gaseous ZnH (name: zinc monohydride) was studied in binary-encounter-Bethe (BEB) theory on G0W0 levels//ωB97X-D3(BJ) (remark: this method missed its lab check), where its peak total electron-impact ionization cross section equals 4.12 Å².
Within transition-state theory on HSE06-D3(BJ)//r2SCAN+rVV10, the etch step (*Ge)SiBr3 + HF(g) → *GeH + SiBr3F(g) (HF breaking the last Si-Ge back bond) on Ge(111), with one H on each top Ge atom (1.25 nm² cell) (remark: r2SCAN+rVV10 missed its lab check on barriers) is found to have a log10 of the rate of crossing the barrier in s⁻¹ (from the gas at 1 Torr, per free site, 25 °C) of -27.3, a log10 of the rate of crossing the barrier in s⁻¹ (from the gas at 1 Torr, per free site, 250 °C) of -14.5, a log10 of the rate of crossing the barrier in s⁻¹ (from the gas at 1 Torr, per free site, 600 °C) of -7.5, a log10 of the rate constant of crossing the barrier in s⁻¹ (from the adsorbed state, 25 °C) of -21.4 and a log10 of the rate constant of crossing the barrier in s⁻¹ (from the adsorbed state, 250 °C) of -7.4.